Simulation summary

When Na2SiO3 (space group Cmc21) is calculated with DFT (PBEsol), the m_e* is 0.46 m_0.
We ran DFT-LDA on ordered Hg0.5Zn0.5S (space group No. 156) (at 1 gigapascals) and found that its m_e* is 0.06 m_0.
We ran rev-vdW-DF2 on ordered Sn0.5Ge0.5Se0.5Te0.5 (space group No. 26) (+2% equibiaxial strain in (100), other strain components zero) (remark: doubtful: the gap is so narrow that the bands may be inverted) and found that its m_e* is 0.23 m_0.
We ran DFT (PBEsol) on cubic perovskite HfO3Pb and found that its m_e* is 0.26 m_0.
We ran DFT (PBEsol) on Sn2SiGeO8 (space group Pmmm) (+1% uniaxial strain along [100]) and found that its m_e* is 0.21 m_0.
We ran DFT (PBEsol) on ordered Ga0.5Al0.5As0.5Sb0.5 (space group No. 25) (cell parameters taken from GaAlPSb) (remark: doubtful: the gap is so narrow that the bands may be inverted) and found that its m_e* is 0.12 m_0.
We ran r2SCAN meta-GGA on HgZn5Te6 (space group Cm) (-3% biaxial strain in the (100) plane, other dimensions held) and found that its m_e* is 0.11 m_0.
When CsKBr2 (space group P-3m1) is calculated with DFT (PBE), the m_e* is 0.39 m_0.
We ran DFT (PBE) on O3PbTi (space group No. 221) (cell parameters taken from PbHfO3) (remark: doubtful) and found that its m_e* is 0.79 m_0.
When Pb3HfTi2O9 (space group P4/mmm) is calculated with DFT (PBE), the m_e* is 0.70 m_0.
When a sheet of CaHCl is calculated with PBE+SOC, the m_e* is 0.62 m_0.
When ordered MoSe1.25S0.75 (space group No. 8) is calculated with LAK (remark: doubtful), the m_e* is 0.68 m_0.
We ran DFT-LDA on ordered Cd0.5Zn0.5Te (space group No. 115) and found that its m_e* is 0.04 m_0.
We ran r2SCAN meta-GGA on N11Na3V6 (space group No. 100) and found that its m_e* is 1.57 m_0.
We ran DFT-LDA on Al3GaIn2P6 (space group No. 156) and found that its m_e* is 0.14 m_0.
We ran r2SCAN+D3(BJ) on Hf3SSe5 (space group R3) (+1% biaxial strain in the (0001) plane, other dimensions held) and found that its m_e* is 0.55 m_0.
When ordered MoS0.75Se0.5Te0.75 (space group No. 6) ((001) plane strained biaxially by +1%) is calculated with DFT-LDA (remark: doubtful), the m_e* is 0.57 m_0.
We ran r2SCAN meta-GGA on FeO3Sb (space group No. 160) (uniaxial strain ε = -0.75% along [0001]) and found that its m_e* is 2.69 m_0.
When a free-standing 2D crystal of InTe (biaxial in-plane strain ε = +1%) is calculated with DFT (PBEsol), the m_e* is 0.14 m_0.
When ordered Sn0.25Ge0.5Si0.25O2 (space group No. 65) is calculated with DFT-LDA, the m_e* is 0.26 m_0.
When ordered Hf0.5Ti0.5SnO4 (space group No. 12) is calculated with DFT (PBEsol), the m_e* is 0.51 m_0.
We ran DFT (PBEsol) on a free-standing 2D crystal of IIn (biaxial in-plane strain ε = +0.8%) and found that its m_e* is 0.21 m_0.
We ran r2SCAN meta-GGA on PbSSeZn (space group No. 186) (cell parameters taken from PbCdSSe) and found that its m_e* is 0.35 m_0.
We ran PBE+D3(BJ) on CaH8Mg3 (space group No. 71) (at 4.5 gigapascals) and found that its m_e* is 0.59 m_0.